Calculated properties

crystal & symmetry & theory & remark & result \\
\hline
monoclinic Ge$_{2}$TeS$_{2}$ & Cc & r2SCAN's bands fitted to HSE06's (with spin-orbit coupling) & - & HSE06+SOC band gap of the bands used 1.81 eV \\
Ag2IrO4 & C2/m & r2SCAN+DMFT at 600 K, paramagnetic, with an assumed rate for phonons & with mostly assumed scattering & DMFT resistivity at 600 K 177 micro-ohm cm; thermopower at 600 K from DMFT -1.8 μV/K \\